crystal, space group, system, method, result
Ba3ZrTi2O9, "P4mm, tetragonal", at 20 GPa, GGA-PBEsol, change in volume -9.146 %
BaAl2TiO6, "P4/mmm, tetragonal", at 1.5 GPa, r²SCAN, volume 10 Å³ per atom